Computed values

short-circuited Pt(111)/wurtzite Al0.67Sc0.33N(0001)/Pt(111) capacitor, 8 cation planes thick, ordered alloy with zigzag chains of the rarer cation, fcc Pt strained to fit the film, abrupt single-domain model, polarized from bottom to top, with one added H atom in the bottom electrode, one per 55 Å², neutral cell | r2SCAN+rVV10 (remark: not checked against measurements) | shortest relaxed distance from the inserted H to a Pt: 1.82 Å